First-principles data

[MACE-MPA-0+D3(BJ) (machine-learned potential)] TlSbO2 (P4mm) (remark: without LO-TO splitting): highest Γ-point phonon frequency = 426 cm-1